Simulation summary

1. Hf4PtSe6Te4 in P3m1, V_Se[0] (site 2 of 6), 45-site supercell, all Δμ = 0 relative to the elemental phases: r²SCAN+SOC (remark: doubtful: it includes the strain energy of another functional's geometry) defect formation energy 3.87 eV
2. AsGa6N2P3 in P3m1, V_N[0] (site 1 of 2), 36-site supercell, all Δμ = 0 relative to the elemental phases: PBEsol+D3(BJ) (remark: doubtful: it includes the strain energy of another functional's geometry) defect formation energy 1.45 eV
3. AsLa6P2Te3 in P-1, P_i[0], 36-site supercell, all Δμ = 0 relative to the elemental phases: hybrid DFT (HSE06) (remark: doubtful: it includes the strain energy of another functional's geometry) defect formation energy 1.36 eV
4. KZnSb in P-6m2, neutral Zn vacancy, 24-atom cell, from the pure elements: r²SCAN+rVV10 (remark: doubtful) defect formation energy 1.42 eV
5. CaPPt3 in C2/m, V_Ca[0], 30-site supercell, all Δμ = 0 relative to the elemental phases: r²SCAN+SOC (remark: doubtful: it includes the strain energy of another functional's geometry) defect formation energy 4.00 eV
6. Hf2Se7Ta2Te in Pm, Ta_i[0], 24-site supercell, all Δμ = 0 relative to the elemental phases: r²SCAN+D3(BJ) defect formation energy 0.08 eV
7. V2Pd2C in R-3m, neutral Pd vacancy, 35-atom cell, from the pure elements: DFT-PBEsol defect formation energy 2.32 eV
8. LuO6Sc2Y in R3, V_Lu[0], 40-site supercell, all Δμ = 0 relative to the elemental phases: hybrid DFT (HSE06) defect formation energy 13.98 eV
9. PbSr3Te4 in Pmmm, H_i[0], 32-site supercell, all Δμ = 0 relative to the elemental phases: DFT (r2SCAN) defect formation energy 1.76 eV
10. AgBiSn in F-43m, Sn_Ag[0], 24-site supercell, all Δμ = 0 relative to the elemental phases: DFT (r2SCAN) defect formation energy 0.40 eV
11. HfN7Zr6 in C2/m, O_i[0], 28-site supercell, all Δμ = 0 relative to the elemental phases: DFT (r2SCAN) defect formation energy -0.76 eV
12. Co8Mg3Nb in P3m1, V_Co[0] (site 4 of 4), 36-site supercell, all Δμ = 0 relative to the elemental phases: MACE-MPA-0 (machine-learned potential) defect formation energy 1.59 eV
13. AlAs5Ga2In2 in I-4m2, V_As[0] (next to 2 Ga and 2 In), 30-site supercell, all Δμ = 0 relative to the elemental phases: DFT (LDA) (remark: doubtful: it includes the strain energy of another functional's geometry) defect formation energy 2.80 eV
14. Al7Co5Ni2 in C2/m, Ni_Al[0] (next to 6 Al, 6 Co and 2 Ni), 28-site supercell, all Δμ = 0 relative to the elemental phases: DFT-PBEsol defect formation energy 1.34 eV
15. AsGa3InP3 in R3m, V_Ga[0] (site 1 of 3), 32-site supercell, all Δμ = 0 relative to the elemental phases: DFT-PBEsol (remark: doubtful) defect formation energy 1.99 eV
16. AgAlAu14 in P4/mmm, Ag_Au[0] (site 4 of 5), 32-site supercell, all Δμ = 0 relative to the elemental phases: SevenNet-0 (machine-learned potential) defect formation energy -0.04 eV
17. BIr in P63/mmc, H_i[0], Ir-rich case, periodic cell with 32 atoms: SevenNet-l3i5 (machine-learned potential) (remark: doubtful: it relaxed to a cell whose proportions differ from the given one's by over 8%) defect formation energy 1.06 eV
18. Cs4O5At in I4, neutral Cs vacancy, 30-atom cell, from the pure elements: DFT (r2SCAN) defect formation energy 2.81 eV
19. BaFeNiP2 in C2, V_Fe[0], 30-site supercell, all Δμ = 0 relative to the elemental phases: hybrid DFT (HSE06) (remark: doubtful: it includes the strain energy of another functional's geometry) defect formation energy 1.34 eV
20. N3Y2Zr in I4/mmm, V_Zr[0], 30-site supercell, all Δμ = 0 relative to the elemental phases: DFT (r2SCAN) defect formation energy 3.63 eV
21. Hf2N4NbZr in P4/mmm, V_N[0] (next to 4 Hf and 2 Zr), 32-site supercell, all Δμ = 0 relative to the elemental phases: PET-OMat-S (machine-learned potential) defect formation energy 3.52 eV
22. GeSb4Zn3 in I-42m, V_Zn[0] (site 2 of 2), 32-site supercell, all Δμ = 0 relative to the elemental phases: hybrid DFT (HSE06) (remark: doubtful: it includes the strain energy of another functional's geometry) defect formation energy 1.25 eV
23. AlCoFeNi in F-43m, Ni_Fe[0], 32-site supercell, all Δμ = 0 relative to the elemental phases: DFT (LDA) (remark: doubtful: it includes the strain energy of another functional's geometry) defect formation energy -0.12 eV
24. IrO6Sc3 in R-3, V_Ir[0] (site 1 of 2), 40-site supercell, all Δμ = 0 relative to the elemental phases: DFT-PBEsol (remark: doubtful: two programs disagree under PBEsol) defect formation energy 1.32 eV